Task: estimate the r²SCANh result for Ag16 B15 In1 Se32 [I-4, no. 82].
Answer: calculated band-gap energy 2.47 eV